Computed values

NbPd$_3$Zn$_2$ [#123], Ta on the Nb site (Ta$_{\mathrm{Nb}}$), 1 out of 4 | HSE06 | density of states within about 0.4 eV of the Fermi energy 0.328 states/eV per atom
AsCo$_2$Sc$_5$ [#69], P on the As site (P$_{\mathrm{As}}$), 1 out of 4 | PBEsol | density of states within about 0.4 eV of the Fermi energy 1.014 states/eV per atom
TiRu2Ni2Al3 [Cm], Sc substituting for Ti, 1 in 4 | HSE06 | density of states within about 0.4 eV of the Fermi energy 0.303 states/eV per atom
Ag$_3$Ca$_4$Mg [#123], neutral O interstitial (O$_{\mathrm{i}}$), supercell of 32 atoms | LDA | density of states within about 0.4 eV of the Fermi energy 0.691 states/eV per atom
Al$_3$Mg$_4$Rh$_8$Si [#221] | MS-B86bl (remark: doubtful) | density of states within about 0.4 eV of the Fermi energy 0.253 states/eV per atom
RhSi$_3$Y$_2$ [#194], Zr on the Y site (Zr$_{\mathrm{Y}}$) (next to 12 Si), 1 out of 8 | r2SCAN+SOC | density of states within about 0.4 eV of the Fermi energy 0.285 states/eV per atom
CuSc$_4$Zr [#123], neutral native Cu interstitial (Cu$_{\mathrm{i}}$), supercell of 24 atoms | r²SCAN | density of states within about 0.4 eV of the Fermi energy 1.140 states/eV per atom
B11 TiAg [P4/nmm], Sn substituting for Ti, 1 in 16 | HSE06 | density of states within about 0.4 eV of the Fermi energy 0.324 states/eV per atom
Ag$_4$BaCa$_2$La [#166], K on the Ba site (K$_{\mathrm{Ba}}$), 1 out of 4 | r²SCAN | density of states within about 0.4 eV of the Fermi energy 0.670 states/eV per atom
Ga$_5$Hf$_2$Mo [#139], neutral Ga-on-Hf antisite (Ga$_{\mathrm{Hf}}$), supercell of 32 atoms | PBEsol | density of states within about 0.4 eV of the Fermi energy 0.470 states/eV per atom
CSi$_5$ [#164] | r²SCAN | density of states within about 0.4 eV of the Fermi energy 0.081 states/eV per atom
MgScIr4Ga2 [P4/mmm] | WC | density of states within about 0.4 eV of the Fermi energy 0.216 states/eV per atom
NTaTi [#156], P on the N site (P$_{\mathrm{N}}$), 1 out of 9 | PBEsol | density of states within about 0.4 eV of the Fermi energy 0.392 states/eV per atom
C$_5$Ta$_2$WZr$_2$ [#12], O on the C site (O$_{\mathrm{C}}$) (next to 3 Ta and 3 Zr), 1 out of 15 | r²SCAN | density of states within about 0.4 eV of the Fermi energy 0.263 states/eV per atom
Pd2AuAl [P4/mmm] | r2SCAN+SOC | density of states within about 0.4 eV of the Fermi energy 0.309 states/eV per atom
AlAuCu$_2$Mg$_4$ [#12] | SOGGA | density of states within about 0.4 eV of the Fermi energy 0.296 states/eV per atom
Al$_3$Ni$_2$Ru [#164], Ge on the Al site (Ge$_{\mathrm{Al}}$) (next to 6 Ni and 2 Ru), 1 out of 18 | PBEsol | density of states within about 0.4 eV of the Fermi energy 0.518 states/eV per atom
Au$_3$Ca$_4$Sb [#139], Ni on the Au site (Ni$_{\mathrm{Au}}$) (14-fold site), 1 out of 12 | PBEsol | density of states within about 0.4 eV of the Fermi energy 0.504 states/eV per atom | spin polarization near the Fermi level -3.68 % | highest spin moment of any atom 0.236 μB
PdTa$_2$ [#69] | PBEsol | density of states within about 0.4 eV of the Fermi energy 0.760 states/eV per atom
MoS$_3$SeV [#1], Nb on the Mo site (Nb$_{\mathrm{Mo}}$) (next to 4 S and 2 Se), 1 out of 4 | r²SCAN | density of states within about 0.4 eV of the Fermi energy 0.401 states/eV per atom | spin polarization near the Fermi level -26.03 % | total spin moment m$_s$ of the cell 3.627 μB | highest spin moment of any atom 0.930 μB
AuRh$_2$Zr$_2$ [#127] | r²SCAN | density of states within about 0.4 eV of the Fermi energy 0.643 states/eV per atom
CGe$_3$Si$_2$ [#156], neutral Si-on-Ge antisite (Si$_{\mathrm{Ge}}$) (next to 1 C), supercell of 54 atoms | HSE06 | density of states within about 0.4 eV of the Fermi energy 0.055 states/eV per atom
C54-Si$_2$Ti, Pt on the Ti site (Pt$_{\mathrm{Ti}}$), 1 out of 12 | HSE06 | density of states within about 0.4 eV of the Fermi energy 0.249 states/eV per atom
KNa$_2$NiO$_2$ [#139], Mn on the Ni site (Mn$_{\mathrm{Ni}}$), 1 out of 5 | r²SCAN (remark: doubtful: the cells may be in different spin or electronic states, so their differences needn't come from the stated change) | density of states within about 0.4 eV of the Fermi energy 0.090 states/eV per atom | spin polarization near the Fermi level -98.99 %